DFT results

Ca2AuO2Br [R-3m] was studied in HSE06, where its calculated VBM–CBM gap equals 4.1 eV.